| formula | space group | system | theory | remark | result |
|---|---|---|---|---|---|
| α-quartz silica | - | P_Si-V_O pair, N↑ − N↓ equivalent to 1 μB at q = +2 and 0 μB at q = +1, higher-lying local minimum at q = +1 | r2SCAN | such values missed their lab check | accepting-mode phonon energy ħΩ for charge state +2, along the +2/+1 configuration coordinate 45 meV; lattice relaxation energy in charge state +1, starting from the relaxed structure of charge state +2 1.93 eV; Huang–Rhys S of the final charge state +1 after a vertical transition at the geometry of charge state +2 35; accepting-mode phonon energy ħΩ for charge state +1, along the +2/+1 configuration coordinate 50 meV; luminescence band width at 0 K for capture of an electron by the defect with charge +2 0.82 eV |
| gaseous AlHMeCl | - | name: chlorohydrido(methyl)aluminium | CCSD(T)//ωB97X-D3(BJ) | not checked against measurements | EA_ad 0.46 eV; negative-ion vertical detachment energy 1.36 eV |
| 1,3-dimethylimidazol-2-ylidene adsorbed on hydroxylated monoclinic HfO2(-111), with 2.3 terminal OH and 2.3 bridging OH per nm² | - | 0.76 intact molecules per nm² | r²SCAN+rVV10 | not checked against measurements | ΔE_ads (negative means binding) -1.83 eV |
| bare Mo(110) | - | dicarbonyl(methylcyclopentadienyl)(nitrosyl)molybdenum adsorbed on a full inhibitor layer of acetylacetone (enol) (bound by Hacac → C5H7O2* + ½ H2; 3.3 per nm²), less one molecule per cell,, 1.54 nm² cell, gas at 10 Pa | transition-state theory on optB88-vdW//r²SCAN+rVV10 | not checked against measurements; with estimated vibrations | log10(θ) at adsorption-desorption equilibrium for the intact molecule, 250 °C, reactions ignored -7.2 |
| CHC* on CH3C-precovered Rh(111), 4.0 CH3C nm⁻² | - | slab cell with a surface area of 1.01 nm² | RPBE//rev-vdW-DF2 | the same calculation in rev-vdW-DF2 missed its lab check on clean surfaces | energy of formation from CH4(g) and H2(g) 3.46 eV; ΔE_ads relative to the clean surface (positive = weaker adsorption) 0.25 eV |
| amorphous In-Ga oxide (In:Ga = 1:1) | - | O atom (neighbours Ga at 1.81 Å (which has 5 O), In at 2.06 Å (5 O), In at 2.10 Å (5 O); 2.47 Å from the defect) at interstitial H (charge -1; as H on metal; nearest metals Ga at 1.7 Å, In at 2.0 Å, Ga at 3.3 Å, In at 3.3 Å and In at 3.4 Å) | LAK on r²SCAN geometries | such values missed their lab check; a learned potential made the glass; usually not the lowest form at this charge; the sign means little, as η is near 1 | ¹⁷O quadrupole coupling constant (C_Q) -4.59 MHz; electric field gradient asymmetry parameter 0.94 |
| an extra Li atom in amorphous sp²-bonded BN | - | charge +1, mean over cells | RPA on r²SCAN's orbitals | not checked against measurements; the glass is a bond-switching model; from 1 of 3 cells | barrier change versus r2SCAN for 10 Å migration from the most stable site -0.01 eV |
| fluorine interstitial (F_i) in a-InGaZnO4 quenched at a rate of 270 K/ps | - | at a site where it rests at charge -1 as a fluoride ion, with F bonded to Zn at 2.05 Å, Ga at 2.16 Å, In at 2.25 Å, Fermi level at the conduction band minimum, against ½F2 | HSE06 | a learned potential made the glass; not checked against measurements; one site in one model | E_f (q = -1) -3.81 eV |
| AlN(0001) (initially 0.75 ML NH2 + 0.25 ML NH3 filling the Al top sites) with 6.0 F atoms per nm² in place of NH2 | - | 1.00 nm² slab cell | rev-vdW-DF2//r²SCAN+rVV10 | the polar slab has an unscreened field | vacuum level shift relative to the unmodified surface, referenced to the electrostatic potential deep in the slab 0.90 eV |
| rhombohedral (R3m) InGaZnO4 in which 4% of the In is replaced by Sn ([Sn] = 4.9×10²⁰ cm⁻³) | - | crystal with separate Ga and Zn layers, neutral dopants in a periodic supercell, undoped r2SCAN lattice parameters, without SOC | r2SCAN | the same calculation in HSE06 missed its lab check | theoretical ΔE_g on doping (host-like band edges) -0.054 eV |
| amorphous Al2O3 with 7.2 OH/nm² | - | reaction O-H* + SiMe2(nOct)(NMe2) → O-SiMe2(nOct)* + HNMe2 (SiMe2(nOct)(NMe2) = (dimethylamino)dimethyl(octyl)silane), in-plane cell area 2.22 nm² | rev-vdW-DF2//r²SCAN+rVV10 | not checked against measurements; one patch of a glass that a learned potential made; the slab has a lower form | energy of the adsorbed products relative to the separated reactants -1.42 eV; reaction energy to the fully separated products, referenced to the separated reactants -0.96 eV; ΔE_r for non-interacting reactants going to non-interacting products, with the surface annealed -1.16 eV; byproduct desorption energy, E_des 0.46 eV |
| gas-phase dissociative ionization e⁻ + tBuBr → CH3CBrCH3⁺ + CH3 + 2 e⁻ | - | parent molecule: tert-butyl bromide | r²SCAN-D4//ωB97X-D3(BJ) | - | reaction threshold energy from thermochemistry at 0 K 10.52 eV |
| gas-phase dissociative electron attachment e⁻ + ZnHPh → ZnH⁻ + Ph | - | - | r²SCAN-D4//ωB97X-D3(BJ) | not checked against measurements | reaction threshold energy from thermochemistry at 0 K 2.52 eV |
| 4H-silicon carbide | No. 186 | Na_Si defect, 4H, Si(k) site, q = -3, defect concentration 1×10²⁰ cm⁻³, free-carrier scattering neglected | HSE06 (partly with r²SCAN force constants) + T-matrix and Boltzmann transport | the same calculation in r2SCAN missed its lab check on dopants that give free carriers; the defect's scattering is probably a little low; from a small supercell, whose images affect the defect strongly | average phonon-defect scattering rate at 2 THz 0.26 ns⁻¹; average phonon-defect scattering rate at 3 THz 1.4 ns⁻¹; average phonon-defect scattering rate at 4 THz 5.5 ns⁻¹; average phonon-defect scattering rate at 6 THz 250 ns⁻¹; average phonon-defect scattering rate at 8 THz 110 ns⁻¹; average phonon-defect scattering rate at 12 THz 110 ns⁻¹ |
| aqueous cleavage of the Si-N bond of SiF2-NH in the ring SiF2NH(SiH2NH)2 (a cluster model of silicon nitride) by HF with H3O⁺ | - | 3 extra explicit H2O, [preassociated etchant] = 1 M, associative mechanism | ωB97M-V/C-PCM//B3LYP-D4 | this method missed its lab check; in ωB97M-V/SMD it lies below a neighboring minimum, so is no barrier from that side | G(TS1) − G(separated reactants) for Si–F bond formation with H transfer at 25 °C 21.2 kJ/mol |
| reaction of adsorbed NH3 with adsorbed F to form adsorbed NH2 and adsorbed HF on the Si-terminated (112) surface of MoSi2 in the tetragonal structure | - | - | harmonic transition-state theory on r²SCAN+rVV10//rev-vdW-DF2 | the same calculation in rev-vdW-DF2 missed its lab check on barriers; a lower minimum than the products' lies just after the saddle | log10 of the reverse rate coefficient in s⁻¹ per surface site at 300 °C, for unit coverages of the reacting species 12.8 |